Calculated properties

Within r2SCAN ΔSCF on r2SCAN+rVV10 geometries, a Si atom (bonded to 4 F, and to O of the surface) of intact adsorbed SiF4 on HfO2(001) (monoclinic, aminated, 3.8 bridging NH2 + 3.8 bridging OH per nm²) (coverage 0.95 per nm²) (remark: not checked against measurements; the surface is metastable, as it has a lower form) is found to have a core-level Si 2p3/2 binding-energy shift (relative to Si bonded to 4 F in gaseous SiF4) of -3.76 eV, an initial-state part of the Si 2p3/2 shift (relative to Si bonded to 4 F in gaseous SiF4) of -1.72 eV and a final-state (screening) part of the Si 2p3/2 shift (relative to Si bonded to 4 F in gaseous SiF4) of -2.04 eV.

Interstitial O (charge 0; 2.2 Å into the amorphous SiO2 from the interface; nearest its centre are O at 0.0 Å, O at 1.5 Å and Si at 1.7 Å) in a stack of a-HfO2/a-SiO2 stack was studied in PBEsol on HSE06 geometries (remark: atoms' shifts narrowly missed their lab check; one small model of the interface), where its initial-state O 1s binding-energy shift caused by the defect (one atom 3.0 Å from the defect's centre, the lower in value of 2 sorts there) equals 0.06 eV, its initial-state O 1s binding-energy shift caused by the defect (one atom 3.0 Å from the defect's centre, the higher in value of 2 sorts there) equals 0.15 eV, its initial-state O 1s binding-energy shift caused by the defect (one atom 3.2 Å from the defect's centre, the lower in value of 2 sorts there) equals -0.04 eV, its initial-state O 1s binding-energy shift caused by the defect (one atom 3.2 Å from the defect's centre, the higher in value of 2 sorts there) equals 0.05 eV, its initial-state Hf 4f binding-energy shift caused by the defect (one atom 3.3 Å from the defect's centre) equals 0.14 eV and its initial-state Si 2p binding-energy shift caused by the defect (one atom 3.4 Å from the defect's centre) equals 0.01 eV.

Al on Ga's site next to Zn on Ga's site in wurtzite GaN (P63mc) (charge 0, spin 1/2, about C1 symmetry, nucleus: Ga with 4 N at 1.93 to 1.96 Å, 1.95 Å from the atom with the most spin, the 2nd highest in isotropic coupling's size of 3 such) was studied in HSE06 (remark: the isotropic part lacks core polarization), where its isotropic ⁶⁹Ga hyperfine coupling a equals -89.8 MHz and its axial ⁶⁹Ga hyperfine coupling b (A∥ = a + 2b) equals 1.49 MHz.

near-interfacial In_i defect in an a-Al2O3/a-InGa3Zn2O8 stack (5.7 Å into the amorphous InGa3Zn2O8 from interface 2, bonded to 6 O at charge +3, bonded to 1 In + 3 O at charge +1) was studied in r2SCAN (remark: one site in one model; one charge is only metastable; the glass itself may hold the carrier; not converged with the cell's size; the same calculation in HSE06 missed its lab check), where its transition level above valence band of amorphous InGa3Zn2O8 (+3/+1) equals 2.13 eV.

Within PBEsol on r2SCAN geometries, vacancy-assisted Pd migration in intermetallic RuAl (Pm-3m, no. 221) (starting from Pd on Al's site and a vacancy of Al, whose lowest pair has Pd moved to Ru's site) (remark: not checked against measurements; a structure wasn't relaxed in its final electronic state; a lower, disordered structure isn't counted; the vacancy wasn't relaxed in its final electronic state) is found to have a solute-vacancy binding energy (positive if they attract) of 0.42 eV.

near-interfacial C_i defect in an a-HfO2/a-InGaZn4O7 stack (0.4 Å into the amorphous HfO2 from interface 2, bonded to 3 O at charge +4, bonded to 2 O + 1 Zn at charge +2) was studied in HSE06 (remark: one site in one model; shallow levels aren't counted; its depth differs with its charge), where its stable charge across the gap of amorphous InGaZn4O7 equals 4 e.

Within BEEF-vdW + harmonic transition-state theory on rescaled rev-vdW-DF2 geometries and vibrations, outward diffusion of O at the N-terminated ε-TaN(10-11) surface (the most weakly bound atom of an adsorbed layer of 4.8 O atoms/nm² (4 per cell), with the others left on the surface, from its most stable site 2.15 to 4.3 Å deep to that up to 2.15 Å deep) (remark: not checked against measurements; the saddle leads to a state with a displaced host atom) is found to have a log10 of the rate constant in s⁻¹ (200 °C) of -18.5, a log10 of the rate constant in s⁻¹ (300 °C) of -13.0 and a log10 of the rate constant in s⁻¹ (400 °C) of -9.1.

Within PBEsol ΔSCF on r2SCAN+rVV10 geometries, a surface Zr atom (bonded to 6 O, and to O of the adsorbate; 1.7 Å below the adsorbate-free surface's top heavy atom) beside intact adsorbed BuOH on hydroxylated monoclinic ZrO2(-111) surface (4.5 bridging OH/nm²) (coverage 0.75 per nm²) (remark: its lab check passed, but had no case like this; a bond of the surface opens; less sure for a transition metal in a compound) is found to have a core-level Zr 3d5/2 binding-energy shift (relative to the substrate's own line) of 0.04 eV.

Within harmonic transition-state theory on rev-vdW-DF2, MoI4(ads) → MoI3(ads) + I(ads) on MoSi2(112) (tetragonal, Si termination, Mo precoverage 19.4 nm⁻²) (1.24 nm² cell) (remark: this method missed its lab check on clean surfaces' barriers; the surface itself rearranges; the layer rearranges into a lower form than its reference; an adsorbed state may be short-lived; it may split as it lands; the barrier may be too high, as the path starts above the reactants' lowest state; only an estimate, as no saddle converged; may be too fast, as any rise to the separated fragments isn't counted; further bonds break past the saddle) is found to have a log10 of the forward rate constant in s⁻¹ (200 °C) of 7.7, a log10 of the forward rate constant in s⁻¹ (300 °C) of 8.6 and a log10 of the forward rate constant in s⁻¹ (400 °C) of 9.2.

an isolated Ru adatom on Cu(111) covered with 0.25 ML of Cl was studied in PBEsol (remark: the same calculation in r2SCAN+rVV10 missed its lab check on metal adatoms; a lower site may have been missed; the adatom is metastable, as it's lower once it enters or rearranges the surface; the added element's arrangement is assumed), where its adsorption energy from the free atom (negative if bound) equals -5.131 eV.

Within G0W0@ωB97X-D3(BJ)//ωB97X-D3(BJ), gaseous Ir(C5Me5)(C2H4)2 (name: bis(ethylene)(pentamethylcyclopentadienyl)iridium) (remark: not checked against measurements) is found to have a binding energy of occupied level 1 (counted from the highest, with levels of like energy grouped) of 7.0 eV, a binding energy of occupied level 2 (counted from the highest, with levels of like energy grouped) of 7.5 eV, a binding energy of occupied level 3 (counted from the highest, with levels of like energy grouped) of 7.7 eV, a binding energy of occupied level 4 (counted from the highest, with levels of like energy grouped) of 8.4 eV, a binding energy of occupied level 5 (counted from the highest, with levels of like energy grouped) of 8.7 eV and a binding energy of occupied level 6 (counted from the highest, with levels of like energy grouped) of 9.7 eV.

A Ga atom (bonded to 4 O; 2.90 Å from the defect) at an O vacancy (charge +2; the missing O was bonded to 1 In and 2 Ga; nearest metals Ga at 2.0 Å, Ga at 2.3 Å, In at 2.5 Å, Ga at 2.9 Å and Ga at 3.1 Å) in amorphous In-Ga oxide (In:Ga = 1:2) was studied in LAK on r2SCAN geometries (remark: such values missed their lab check; a learned potential made the glass), where its quadrupole coupling C_Q of ⁷¹Ga equals 14.4 MHz.

Within HSE06, Sc on Al's site next to Si on Al's site in wurtzite AlN (P63mc) (charge 0, spin 1/2, about C1 symmetry, nucleus: Al with 4 N at 1.87 to 1.94 Å, 2.97 Å from the atom with the most spin) (remark: the isotropic part lacks core polarization) is found to have a principal ²⁷Al hyperfine value (smallest in size) of -6.20 MHz, a principal ²⁷Al hyperfine value (middle in size) of -6.38 MHz and a principal ²⁷Al hyperfine value (largest in size) of 13.3 MHz.

gaseous MoCl(CO)5 (name: pentacarbonylchloromolybdenum) was studied in binary-encounter-Bethe (BEB) theory on G0W0 levels//ωB97X-D3(BJ) (remark: not checked against measurements), where its total electron-impact ionization cross section at 70 eV equals 23.9 Å², its total electron-impact ionization cross section at 100 eV equals 23.8 Å², its total electron-impact ionization cross section at 200 eV equals 19.7 Å², its total electron-impact ionization cross section at 500 eV equals 12.0 Å² and its total electron-impact ionization cross section at 1000 eV equals 7.37 Å².

polar orthorhombic (Pca21) HfO2 with Tb on 6.25% of the cation sites and compensating vacancies on 1.56% of the O sites (stress-free, one quasi-random Hf30Tb2O63 cell) was studied in HSE06 on r2SCAN+rVV10 geometries (remark: not checked against measurements; 4f levels left out), where its computed band gap (counting any defect levels) equals 4.91 eV.

Within G0W0@ωB97X-D3(BJ)//ωB97X-D3(BJ), gaseous Zr(NEt2)2 (name: bis(diethylamido)zirconium) (remark: not checked against measurements; a ground state's spin is unsure; spin-contaminated) is found to have a binding energy of occupied level 7 (counted from the highest, with levels of like energy grouped) of 12.2 eV, a binding energy of occupied level 8 (counted from the highest, with levels of like energy grouped) of 12.6 eV, a binding energy of occupied level 9 (counted from the highest, with levels of like energy grouped) of 13.1 eV, a binding energy of occupied level 10 (counted from the highest, with levels of like energy grouped) of 13.3 eV, a binding energy of occupied level 11 (counted from the highest, with levels of like energy grouped) of 13.7 eV and a binding energy of occupied level 12 (counted from the highest, with levels of like energy grouped) of 14.2 eV.

A Rh-for-Al substitution in YAG (Y3Al5O12) (Ia-3d, no. 230) (on the 16a site with 6 O neighbours at a mean 1.92 Å, with the pure elements as reservoirs) was studied in HSE06 (remark: a hybrid suits this metal reservoir poorly; not checked against measurements), where its formation energy with Fermi level in mid gap equals 5.78 eV, its most stable charge with Fermi level in mid gap equals 0.00 e, its formation energy with Fermi level at valence band top (charge +2) equals 3.41 eV, its formation energy with Fermi level at valence band top (charge +1) equals 3.96 eV, its formation energy with Fermi level at valence band top (charge 0) equals 5.78 eV and its formation energy with Fermi level at valence band top (charge -1) equals 10.71 eV.

an MFM capacitor at 0 V (ferroelectric: tetragonal P4mm PbTiO3 (001), both electrodes: Al (001)) (16 cation planes thick, ending in TiO2 below and PbO above, fcc Al strained to fit the film, abrupt single-domain model, polarized toward the top interface) was studied in r2SCAN+rVV10 (remark: the same calculation in HSE06 missed its lab check; carriers spilled into the film in r2SCAN+rVV10, so barriers and fields reflect a pinned band edge, not the interface), where its electron barrier (interface that the polarization points away from) equals -0.19 eV, its electron barrier (interface that the polarization points toward) equals 0.34 eV, its hole barrier (interface that the polarization points away from) equals 2.25 eV and its hole barrier (interface that the polarization points toward) equals 1.73 eV.

A pair made of interstitial H and a vacant Al site in θ-Al2O3 (charge 0, spin 1, on the Al site with 4 O at a mean 1.77 Å, about C1 symmetry, nucleus: Al with 6 O at 1.85 to 2.02 Å, 1.9 Å from the atom with the most spin, mean of 2 alike) was studied in PBEsol on HSE06 geometries, where its quadrupole coupling eQVzz/h of ²⁷Al equals 3.37 MHz and its net spin on the atom (in its Voronoi cell) equals -0.005 electrons.

Within ωB97X-D3(BJ), the gas-phase protolysis Rh(CH2CHCH2)(CO)2 + CH3SH → Rh(CH3S)(CO)2 + CH3CHCH2 is found to have a Rh-S distance (new bond in the first product) of 2.26 Å, a Rh-S Mayer bond order (new bond in the first product) of 0.79, a Hirshfeld charge on the Rh in the first product of 0.16 e, a H-C distance (new bond in the second product) of 1.10 Å and a H-C Mayer bond order (new bond in the second product) of 0.96.

An O atom (bonded to 1 In and 3 Zn; 3.55 Å from the defect) at an O vacancy (charge 0; the missing O was bonded to 2 In and 1 Zn; nearest metals Zn at 1.2 Å, In at 1.9 Å, In at 2.1 Å, Zn at 3.2 Å and Zn at 3.4 Å) in non-crystalline In-Zn oxide of metal composition In:Zn = 1:3 was studied in LAK on r2SCAN geometries (remark: such values missed their lab check; a learned potential made the glass; the sign means little, as η is near 1), where its quadrupole coupling C_Q of ¹⁷O equals -1.95 MHz.

Within LDA, polar orthorhombic (Pca21) Hf0.75Zr0.25O2 with Ca on 6.25% of the cation sites and compensating vacancies on 3.12% of the O sites (stress-free, one quasi-random Hf23Zr7Ca2O62 cell) (remark: not checked against measurements) is found to have a mean optical permittivity of 5.09.

Within B2GP-PLYP-D3(BJ)//ωB97X-D3(BJ), the gas-phase ion-pair formation e⁻ + NbPhCl4 → NbCl4⁻ + Ph⁺ + e⁻ (remark: not checked against measurements) is found to have a thermochemical threshold energy at 0 K of 8.03 eV.

fluorine diffusion along the (10-11)[1-210] symmetric tilt grain boundary in hexagonal close-packed ruthenium was studied in RPBE (remark: the same calculation in r2SCAN missed its lab check), where its migration barrier of the pair of substitutional F and a vacancy on Ru sites (along [1-210]) equals 2.36 eV, its migration barrier of the pair of substitutional F and a vacancy on Ru sites (along [10-1-2]) equals 2.87 eV, its migration barrier of the interstitial F (along [1-210]) equals 0.42 eV and its migration barrier of the interstitial F (along [10-1-2]) equals 1.62 eV.

the gas-phase silylation Hf(N(CH3)2)4 + SiHCl3 → Hf(N(CH3)2)3(SiCl3) + HN(CH3)2 was studied in transition-state theory with Eckart tunneling on PW6B95-D3(BJ)//ωB97X-D3(BJ) (remark: not checked against measurements), where its log10 of the rate constant in cm³ molecule⁻¹ s⁻¹ (100 °C, high-pressure limit) equals -21.1, its log10 of the rate constant in cm³ molecule⁻¹ s⁻¹ (200 °C, high-pressure limit) equals -19.9, its log10 of the rate constant in cm³ molecule⁻¹ s⁻¹ (300 °C, high-pressure limit) equals -19.1 and its log10 of the rate constant in cm³ molecule⁻¹ s⁻¹ (400 °C, high-pressure limit) equals -18.5.

Within RPBE ΔSCF on r2SCAN+rVV10 geometries, a Cl atom (bonded to W) of intact adsorbed WCl5 on clean C54 TiSi2(001) surface (coverage 0.64 per nm²) (remark: its lab check passed, but had no case like this; the thin slab distorts; the surface is metastable, as it has a lower form; at best metastable, as a reacted form is lower; a charge-transfer final state, so the main line may lie higher) is found to have a core-level Cl 2p3/2 binding energy (from the Fermi level, calibrated to one measured line) of 197.48 eV.

Within r2SCAN + T-matrix and Boltzmann transport, Ir on In's site in ZnInGaO4 (R3m) (ordered model, neutral, 1e20 defects/cm³) (remark: this method missed its lab check; the real, disordered material conducts heat much less well) is found to have a lattice thermal conductivity at 300 K (perpendicular to c) of 25.8 W/(m K) and a lattice thermal conductivity at 300 K (along c) of 16.6 W/(m K).

A pair made of an O self-interstitial and an O self-interstitial in hexagonal La2O3 (P-3m1, no. 164) (charge -2, at a 6-fold site of O, C1 symmetry, local vibrational mode: the 3rd highest of 6) was studied in PBEsol at r2SCAN's lattice (remark: its lab check passed, but had no case like this; may lie within the host's longitudinal optical band), where its harmonic wavenumber (70-site cell, one k-point) equals 575 cm-1.

The recoil ejection of Mg from the surface of clean MgO(100) after replacing O with 2 F at 2.8 nm⁻² (kick along the outward normal to the Mg atom, which has 4 Mg-F bonds to the surface and is outermost, 1.41 nm² cell at 0 K) was studied in PBEsol on r2SCAN geometries (remark: not checked against measurements), where its frozen-atom removal energy (to take neutral Mg far away with every atom frozen) equals 13.15 eV.

Within RPBE, a Si dangling bond backed by O_2Ge in the interface region of SiO2 on the Ge(001) substrate (1.1 Å into the amorphous SiO2 from interface 2, total charge 0, reaction: Si• + H2 → Si-H + H) (remark: one path at one site in one model; the bonds that change differ from those named; the released atom ends up bonded, not free; an end point may not be fully relaxed; the path dips below its start; the same calculation in HSE06 missed its lab check) is found to have a forward barrier of 1.75 eV and a reaction energy (final less initial state) of 0.34 eV.

C_O-H complex near the a-SiO2/a-InGaZnO4 interface (2.2 Å into the amorphous InGaZnO4 from interface 2) was studied in r2SCAN (remark: one site in one model; one charge is only metastable; the glass itself may hold the carrier; the passivant doesn't stay bonded at the defect; includes a wider rearrangement of the stack; an unsure charge correction; the same calculation in HSE06 missed its lab check), where its transition level above valence band of amorphous InGaZnO4 (+7/+5) equals 2.07 eV and its transition level above valence band of amorphous InGaZnO4 (+7/-1) equals 1.88 eV.

Within HSE06, Sn on In's site next to a vacancy of In in CuAu-I ordered InGaAs2 (P-4m2) (an ordered alloy, in its lowest form at each charge) (remark: the spin is unsure; not checked against measurements) is found to have a transition level above the valence band top at a hydrostatic volume change of -1.5% (0/-1) of 0.178 eV, a transition level above the valence band top at a hydrostatic volume change of +1.5% (0/-1) of 0.245 eV, a transition level above the valence band top at -2% biaxial strain in the (001) plane (0/-1) of 0.131 eV, a transition level above the valence band top at -1% strain under uniaxial stress along [100] of the tetragonal cell in the most favourable orientation (0/-1) of 0.128 eV and a transition level above the valence band top at +1% strain under uniaxial stress along [100] of the tetragonal cell in the most favourable orientation (0/-1) of 0.186 eV.